Computed values

| compound | case | method | remark | result |
|---|---|---|---|---|
| standard-density a-SiO2 network prepared by the bond-switch technique | one CO2 molecule, bottleneck geometry for a single cell: centre to nearest atom of the empty glass 2.04 Å, ring composition 7 Si and 7 O, shortest guest–glass separation C···O 2.38 Å | r2SCAN+rVV10 | not checked against measurements; the glass is a bond-switching model | barrier to permeation (highest point of the easiest path through the glass, relative to the free gas) 0.89 eV; barrier to diffusion (highest point of the easiest path through the glass, relative to the lowest site) 1.33 eV; zero-point correction to the barrier to permeation 0.05 eV |
| aqueous [Ru(C2H5O7P2)(H2O)4] | octahedral, doublet, ligand bound by 2 phosphoryl O, protonated at alcohol O and phosphoryl O; ligand, in any protonation state: 1-hydroxyethane-1,1-diphosphonate | B3LYP-D4/C-PCM with no outer waters | - | O-H bond length of the most positive H 0.973 Å; zero-point energy 524.6 kJ/mol; coordination number of Ru 6 |
| a 6-atom Ni cluster on bare ZrN(100) | lowest form found, unreacted with the surface | r2SCAN+rVV10 | this method missed its lab check; a much lower form may have been missed; the flat form isn't level | binding energy per atom against isolated adatoms (positive if bound) 0.68 eV; energy to detach one atom as an isolated adatom 0.74 eV; energy per atom relative to the bulk metal 0.85 eV; binding energy per atom against free atoms (positive if bound) 4.00 eV; energy to split into adsorbed clusters of 4 and 2 atoms 1.16 eV; energy to split into adsorbed clusters of 3 and 3 atoms 1.54 eV |
| reaction of [Pt(H2O)4]²⁺ with NO3⁻ in water to give [Pt(NO3)(H2O)3]⁺ and H2O | ligand, in any protonation state: nitrate | ωB97M-V/SMD//B3LYP-D4 with 12 explicit outer waters plus a DLPNO-CCSD(T) correction found without them | the same calculation in ωB97M-V/SMD missed its lab check; the method's mean absolute error on like measurements is 2.3 log units | log10 of the binding constant at 25 °C 1.8 |
| amorphous MoO3 with 4.1 OH per nm² (a model of molybdenum's native oxide) | reaction C3H9OSi* + H* → C3H10OSi at a full inhibitor layer of (dimethylamino)trimethylsilane (bound by SiMe3(NMe2) + H* → SiC3H9* + C2H7N; 2.7 per nm²), 1.46 nm² cell | transition-state theory on rev-vdW-DF2//r2SCAN+rVV10 | r2SCAN+rVV10 missed its lab check on layers' densities and losses; an approximate top, which may be no true saddle; one patch of a glass that a learned potential made; the loss may only thin the layer; with estimated vibrations | log10 of the net rate per site in s⁻¹, ignoring competing reactions (150 °C) 1.1; log10 of the net rate per site in s⁻¹, ignoring competing reactions (250 °C) 3.5; log10 of the net rate per site in s⁻¹, ignoring competing reactions (350 °C) 5.1; log10 of the net rate per site in s⁻¹, ignoring competing reactions (450 °C) 6.3 |
| gas-phase dissociation SbH2(iPr) → SbH(iPr) + H | - | CCSD(T)//ωB97X-D3(BJ) | not checked against measurements | bond dissociation energy at 0 K 2.79 eV |
| low-density a-InGaZnO4 model with ρ = 5.53 g·cm⁻³ | Ga atom (bonded to 4 O; 3.86 Å from the defect) at an O vacancy holding two H (charge 0; as two H on metals; the missing O was bonded to 1 In, 1 Ga and 1 Zn; nearest metals Zn at 2.6 Å, In at 2.6 Å, Ga at 2.7 Å, Zn at 2.9 Å and Zn at 3.2 Å) | r2SCAN | such values missed their lab check; a learned potential made the glass | quadrupole coupling C_Q of ⁷¹Ga 13.9 MHz; field-gradient asymmetry η 0.80 |
| gas-phase dissociative ionization e⁻ + InMe(PH3) → InMe⁺ + PH3 + 2 e⁻ | - | PBE0-D3(BJ)//ωB97X-D3(BJ) | not checked against measurements | thermochemical threshold energy at 0 K 7.46 eV |